monoclinic HfO₂, oxygen-site nitrogen paired with oxygen-site sulfur, charge 0, spin 1/2, on the O site with 4 Hf at a mean 2.20 Å and the O site with 3 Hf at a mean 2.08 Å, about C1 symmetry, nucleus: O with 4 Hf at 2.14 to 2.25 Å, 2.61 Å from the atom with the most spin by r2SCAN on HSE06 geometries (remark: this charge is never the stable one) => ¹⁷O nuclear quadrupole coupling e²Qq/h -0.61 MHz, atomic spin population (Voronoi partitioning) 0.025 electrons
bixbyite In2O3 [Ia-3], Mg on In's site next to Ti on In's site, charge +1, spin 1/2, on the In site with 6 O at a mean 2.18 Å and the In site with 6 O at a mean 2.19 Å, about C1 symmetry, nucleus: O with 1 Ti at 1.93 Å, 1 In at 2.36 Å and 1 Mg at 2.48 Å, with the most spin by r2SCAN on HSE06 geometries (remark: a lower, rearranged state exists) => ¹⁷O nuclear quadrupole coupling e²Qq/h -8.86 MHz, atomic spin population (Voronoi partitioning) 0.590 electrons
α-Al₂O₃, aluminum-site hafnium paired with interstitial oxygen, charge +2, spin 1/2, about C1 symmetry, nucleus: O with 4 Al at 1.87 to 2.03 Å, 3.55 Å from the atom with the most spin by r2SCAN on HSE06 geometries => ¹⁷O nuclear quadrupole coupling e²Qq/h 2.18 MHz, atomic spin population (Voronoi partitioning) 0.020 electrons
baddeleyite (ZrO₂), oxygen-site carbon paired with zirconium-site magnesium, charge +1, spin 1/2, on the O site with 3 Zr at a mean 2.09 Å, about C1 symmetry, nucleus: O with 1 C at 1.36 Å and 2 Zr at 2.11 to 2.43 Å, 1.36 Å from the atom with the most spin by r2SCAN on HSE06 geometries (remark: this charge is never the stable one) => ¹⁷O nuclear quadrupole coupling e²Qq/h -7.43 MHz, atomic spin population (Voronoi partitioning) 0.101 electrons
alpha-quartz SiO2 [P3221], Ge on Si's site next to interstitial Cu, charge 0, spin 1/2, about C1 symmetry, nucleus: O with 1 Si at 1.60 Å and 1 Ge at 1.81 Å, 3.2 Å from the atom with the most spin by r2SCAN on HSE06 geometries (remark: this charge is never the stable one) => ¹⁷O nuclear quadrupole coupling e²Qq/h -4.49 MHz, atomic spin population (Voronoi partitioning) 0.120 electrons
hafnium zirconium oxide (HfZrO₄) [Pc], zirconium-site aluminum paired with zirconium-site aluminum, polar orthorhombic phase, Hf and Zr in alternate (001) planes, charge -1, spin 1/2, about C1 symmetry, nucleus: O with 1 Al at 1.86 Å, 1 Hf at 2.14 Å and 1 Zr at 2.29 Å, 2.85 Å from the atom with the most spin by r2SCAN on HSE06 geometries (remark: this charge is never the stable one) => ¹⁷O nuclear quadrupole coupling e²Qq/h 2.30 MHz, atomic spin population (Voronoi partitioning) 0.042 electrons
HfSiO4 [I41/amd], Si on Hf's site next to a vacancy of O, charge +1, spin 1/2, about Cs symmetry, nucleus: O with 1 Si at 1.62 Å and 2 Hf at 2.12 to 2.28 Å, 1.62 Å from the atom with the most spin, mean of 2 alike by r2SCAN on HSE06 geometries (remark: this charge is never the stable one) => ¹⁷O nuclear quadrupole coupling e²Qq/h -2.91 MHz, atomic spin population (Voronoi partitioning) 0.055 electrons